With r2SCAN+rVV10, we obtain for the etch step (*Ge)2(*GeI)GeI + HF(g) → (*Ge)2GeIF + *GeHI (HF breaking the Ge-Ge dimer bond) on Ge(100)-(2×1), with one I on each dimer atom (1.28 nm² cell) a product-state length of the new Ge-F bond of 1.77 Å and a product-state length of the new Ge-H bond of 1.57 Å.